Computed values

MnPd6Pt5 (Cmmm) by r2SCAN meta-GGA → average net Bader charge per Mn atom 1.04 e, average net Bader charge per Pd atom 0.02 e, average net Bader charge per Pt atom -0.24 e
Y$_3$Cu$_6$Sn$_5$ (Immm) by r2SCAN meta-GGA → average net Bader charge per Y atom 1.64 e, average net Bader charge per Cu atom -0.37 e, average net Bader charge per Sn atom -0.54 e
triclinic DyFe6O34P8Rb7 (P-1) by r2SCAN+U → average net Bader charge per Rb atom 0.90 e, average net Bader charge per Dy atom 2.33 e, average net Bader charge per Fe atom 1.97 e, average net Bader charge per P atom 3.88 e, average net Bader charge per O atom -1.51 e
Na$_2$Pb$_3$PaSe$_6$ (C2/m) by r2SCAN+rVV10 → average net Bader charge per Na atom 0.86 e, average net Bader charge per Pb atom 0.97 e, average net Bader charge per Pa atom 2.07 e, average net Bader charge per Se atom -1.12 e
KOsH$_2$Cl$_8$ (P$\bar{1}$) by r2SCAN+rVV10 → average net Bader charge per K atom 0.89 e, average net Bader charge per Os atom 1.73 e, average net Bader charge per H atom 0.37 e, average net Bader charge per Cl atom -0.42 e
HfCuGeAs (P4/nmm) by r2SCAN meta-GGA → average net Bader charge per Hf atom 1.67 e, average net Bader charge per Cu atom 0.11 e, average net Bader charge per Ge atom -0.63 e, average net Bader charge per As atom -1.15 e
Ca2ZnMnO5 (Cmc21) by r2SCAN+U → average net Bader charge per Ca atom 1.57 e, average net Bader charge per Zn atom 1.25 e, average net Bader charge per Mn atom 1.94 e, average net Bader charge per O atom -1.27 e
C$_3$H$_3$CsN$_2$O$_3$S (P2$_1$/c) by r2SCAN+rVV10 → average net Bader charge per Cs atom 0.92 e, average net Bader charge per C atom 0.26 e, average net Bader charge per O atom -1.43 e, average net Bader charge per N atom -0.81 e, average net Bader charge per H atom 0.26 e, average net Bader charge per S atom 3.45 e
MnGa$_2$Cl$_8$ (Pc) by r2SCAN+U+rVV10 → average net Bader charge per Mn atom 1.46 e, average net Bader charge per Ga atom 1.65 e, average net Bader charge per Cl atom -0.59 e
C22H28Ag2N4O10S2 (P-1) by r2SCAN+rVV10 → average net Bader charge per Ag atom 0.62 e, average net Bader charge per C atom 0.17 e, average net Bader charge per O atom -1.36 e, average net Bader charge per N atom -1.30 e, average net Bader charge per H atom 0.25 e, average net Bader charge per S atom 3.38 e
Y3RhPd2Sn3 (P-62m) by r2SCAN meta-GGA → average net Bader charge per Y atom 1.69 e, average net Bader charge per Rh atom -1.20 e, average net Bader charge per Pd atom -1.46 e, average net Bader charge per Sn atom -0.32 e
Ca$_2$Pt$_4$Ge$_3$Bi (P$\bar{4}$m2) by r2SCAN meta-GGA → average net Bader charge per Ca atom 1.47 e, average net Bader charge per Pt atom -1.06 e, average net Bader charge per Ge atom 0.30 e, average net Bader charge per Bi atom 0.38 e
CuPuF6 (P-1) by r2SCAN+U → average net Bader charge per Cu atom 1.47 e, average net Bader charge per Pu atom 2.78 e, average net Bader charge per F atom -0.71 e
PuAl3 (R-3m) by r2SCAN meta-GGA → average net Bader charge per Pu atom 0.61 e, average net Bader charge per Al atom -0.20 e
Na$_3$GaCr$_2$S$_6$ (C2/m) by r2SCAN meta-GGA → average net Bader charge per Na atom 0.85 e, average net Bader charge per Ga atom 1.39 e, average net Bader charge per Cr atom 1.44 e, average net Bader charge per S atom -1.14 e
Y$_{13}$Mg$_2$ (P$\bar{1}$) by r2SCAN meta-GGA → average net Bader charge per Y atom 0.21 e, average net Bader charge per Mg atom -1.34 e
ThAg5 (F-43m) by r2SCAN meta-GGA → average net Bader charge per Th atom 1.80 e, average net Bader charge per Ag atom -0.36 e
ScTiNi$_2$Sn$_2$ (R3m) by r2SCAN meta-GGA → average net Bader charge per Sc atom 1.55 e, average net Bader charge per Ti atom 1.41 e, average net Bader charge per Ni atom -1.11 e, average net Bader charge per Sn atom -0.37 e
HfGa$_2$Ge (I4/mmm) by r2SCAN meta-GGA → average net Bader charge per Hf atom 1.37 e, average net Bader charge per Ga atom -0.26 e, average net Bader charge per Ge atom -0.85 e
NiRh$_5$ (Pmmm) by r2SCAN meta-GGA → average net Bader charge per Ni atom 0.23 e, average net Bader charge per Rh atom -0.05 e
RbPuF$_5$ (P$\bar{1}$) by r2SCAN+U → average net Bader charge per Rb atom 0.92 e, average net Bader charge per Pu atom 2.80 e, average net Bader charge per F atom -0.74 e
TlCuHfSe$_3$ (Cmcm) by r2SCAN meta-GGA → average net Bader charge per Tl atom 0.64 e, average net Bader charge per Cu atom 0.33 e, average net Bader charge per Hf atom 2.08 e, average net Bader charge per Se atom -1.02 e
BaCa$_2$MgRh (P4/mmm) by r2SCAN meta-GGA → average net Bader charge per Ba atom 0.76 e, average net Bader charge per Ca atom 1.10 e, average net Bader charge per Mg atom 0.87 e, average net Bader charge per Rh atom -3.79 e
ordered Ga$_{0.875}$Al$_{0.125}$P (F$\bar{4}$3m) by r2SCAN meta-GGA → average net Bader charge per Ga atom 0.91 e, average net Bader charge per Al atom 2.19 e, average net Bader charge per P atom -1.07 e
Pd$_2$Cu$_5$Au$_5$ (C2/m) by r2SCAN meta-GGA → average net Bader charge per Pd atom -0.14 e, average net Bader charge per Cu atom 0.30 e, average net Bader charge per Au atom -0.25 e
palladium(II) oxychloride (I4$_1$/amd) by r2SCAN meta-GGA → average net Bader charge per Pd atom 0.84 e, average net Bader charge per O atom -0.87 e, average net Bader charge per Cl atom -0.40 e
Sc5Zr3 (Pmn21) by r2SCAN meta-GGA → average net Bader charge per Sc atom 0.90 e, average net Bader charge per Zr atom -1.44 e
CaAu$_2$BiSb (P2$_1$/m) by r2SCAN+rVV10 → average net Bader charge per Ca atom 1.47 e, average net Bader charge per Au atom -0.74 e, average net Bader charge per Bi atom 0.06 e, average net Bader charge per Sb atom -0.04 e
NaZnSb (P4/nmm) by r2SCAN meta-GGA → average net Bader charge per Na atom 0.83 e, average net Bader charge per Zn atom 0.31 e, average net Bader charge per Sb atom -1.14 e
CdWSbO$_6$ (P4$_2$nm) by r2SCAN+U → average net Bader charge per Cd atom 1.40 e, average net Bader charge per W atom 2.93 e, average net Bader charge per Sb atom 3.06 e, average net Bader charge per O atom -1.23 e
Sc$_3$InO (Cmcm) by r2SCAN meta-GGA → average net Bader charge per Sc atom 1.19 e, average net Bader charge per In atom -2.05 e, average net Bader charge per O atom -1.52 e
VPd$_3$Pt$_2$ (Cmmm) by r2SCAN meta-GGA → average net Bader charge per V atom 1.37 e, average net Bader charge per Pd atom -0.14 e, average net Bader charge per Pt atom -0.47 e